{"formula": "CaMg14Hf", "sg": "P-6m2", "case": "neutral Mg vacancy (next to 12 Mg), 32-atom cell", "xc": "DFT-HSE06", "average DOS within approximately ±0.4 eV of the Fermi level [states/eV per atom]": 0.464}